Calculations on V3Ir5 (Amm2) with DFT (PBEsol) yield a density of states within about 0.2 eV of the Fermi level of 0.784 states/eV per atom, a shear modulus (Hill average) of 174.8 GPa, a Young's modulus (Hill average) of 444.8 GPa, a Poisson's ratio (Hill average) of 0.272, a longitudinal speed of sound in a polycrystal of 5.719 km/s and a transverse speed of sound in a polycrystal of 3.199 km/s.